First-principles data

[r2SCAN meta-GGA] ScAgZn2 in Fm-3m, neutral Ag vacancy, 32-atom cell, from the pure elements: defect formation energy = 1.96 eV
[HSE06 hybrid DFT] Fe3 O3 S2 Sr2 in Pbam, No. 55, neutral missing Sr atom, 40-atom supercell, referenced to the pure elements (remark: doubtful: it includes the strain energy of another functional's geometry): defect formation energy = 4.23 eV
[PET-OMAD-S (machine-learned potential)] Cd3 Mg2 S3 Te2 in Cm, No. 8, neutral missing Te atom (next to 1 Cd and 3 Mg), 30-atom supercell, referenced to the pure elements: defect formation energy = 2.78 eV
[PET-OMat-S (machine-learned potential)] F6 Rb2 Rh1 in P-3m1, No. 164, neutral interstitial Li, 27-atom supercell, referenced to the pure elements: defect formation energy = -3.89 eV
[AM05] C6 Nb1 Si3 Ti2 in P3m1, No. 156, neutral missing Nb atom, 48-atom supercell, referenced to the pure elements (remark: doubtful: it includes the strain energy of another functional's geometry): defect formation energy = 4.21 eV
[optPBE-vdW] Al3 Nb12 Sn1 in Pmmm, No. 47, neutral missing Nb atom (site 5 of 5), 32-atom supercell, referenced to the pure elements (remark: doubtful: it includes the strain energy of another functional's geometry): defect formation energy = 1.99 eV
[PET-MAD-S 1.6 (machine-learned potential)] Ca1 Cd2 Cs2 Te4 in C2/m, No. 12, neutral Ca-on-Cd antisite, 36-atom supercell, referenced to the pure elements: defect formation energy = -1.95 eV
[PET-OMat-S (machine-learned potential)] Cr1 Pd14 V1 in P4/mmm, No. 123, neutral missing Pd atom (site 2 of 5), 32-atom supercell, referenced to the pure elements: defect formation energy = 1.15 eV
[DFT (PBEsol)] CsSrF3 in P4/mbm, neutral F vacancy (2-fold site), 30-atom cell, from the pure elements: defect formation energy = 6.21 eV
[mBEEF] Sb1 Sc4 Te3 in Cmmm, No. 65, neutral Sc self-interstitial, 32-atom supercell, referenced to the pure elements (remark: doubtful: it includes the strain energy of another functional's geometry): defect formation energy = 2.89 eV
[PET-MAD-S 1.6 (machine-learned potential)] Mg7 Sc1 in I4/mmm, No. 139, neutral missing Sc atom, Mg-rich case, periodic cell with 72 atoms: defect formation energy = 1.09 eV
[SevenNet-l3i5 (machine-learned potential)] Ag1 F5 Mg2 in Cmcm, No. 63, neutral interstitial O, 48-atom supercell, referenced to the pure elements: defect formation energy = 2.50 eV
[r2SCAN meta-GGA] Al8 As4 P3 Sb1 in Pm, No. 6, neutral missing As atom (site 3 of 4), 64-atom supercell, referenced to the pure elements: defect formation energy = 4.29 eV
[HSE06 hybrid DFT] Ca2 Ni1 Pt3 Si4 in P-4m2, No. 115, neutral missing Si atom (site 3 of 3), 30-atom supercell, referenced to the pure elements (remark: doubtful: it includes the strain energy of another functional's geometry): defect formation energy = 1.96 eV
[r2SCAN+SOC] Ag1 Sr2 Zn1 in P4/mmm, No. 123, neutral missing Zn atom, 32-atom supercell, referenced to the pure elements (remark: doubtful: it includes the strain energy of another functional's geometry): defect formation energy = 0.48 eV
[HSE06 hybrid DFT] Te12 Th7 in P-6, No. 174, neutral missing Te atom (site 1 of 4), Te-rich case, periodic cell with 38 atoms (remark: doubtful: it includes the strain energy of another functional's geometry): defect formation energy = 2.92 eV
[HSE06 hybrid DFT] Ag1 As3 Ca2 Cu4 in P-4m2, No. 115, neutral Cu-on-As antisite (4-fold site), 30-atom supercell, referenced to the pure elements (remark: doubtful: it includes the strain energy of another functional's geometry): defect formation energy = 1.36 eV
[optB88-vdW] Al1 Cu1 Mg3 Pd1 Y3 in P3, No. 143, neutral missing Y atom, 27-atom supercell, referenced to the pure elements (remark: doubtful: it includes the strain energy of another functional's geometry): defect formation energy = 2.47 eV
[PET-OMat-S (machine-learned potential)] WMn2Pt9 in P4/mmm, neutral H interstitial, 24-atom cell, from the pure elements: defect formation energy = 0.50 eV
[DFT-LDA] wurtz-stannite Cu2MnSiS4, neutral Si-on-Cu antisite, 32-atom supercell, referenced to the pure elements (remark: doubtful: it includes the strain energy of another functional's geometry): defect formation energy = 2.27 eV
[r2SCAN+rVV10+SOC] Al1 Pt9 Sn2 in P4/mmm, No. 123, neutral missing Sn atom, 24-atom supercell, referenced to the pure elements (remark: doubtful: it includes the strain energy of another functional's geometry): defect formation energy = 2.99 eV
[DFT (PBEsol)] P2 Pd4 Y1 in P42/mnm, No. 136, neutral Pd-on-P antisite, 28-atom supercell, referenced to the pure elements: defect formation energy = 1.97 eV
[rev-vdW-DF2] Mg3 Pb3 S4 Se2 in C2, No. 5, neutral Se-on-S antisite (3-fold site), 36-atom supercell, referenced to the pure elements (remark: doubtful: it includes the strain energy of another functional's geometry): defect formation energy = 0.38 eV
[DFT (PBEsol)] Mg6 Pt1 Rh1 in C2/m, No. 12, neutral Mg-on-Rh antisite, 32-atom supercell, referenced to the pure elements: defect formation energy = 1.05 eV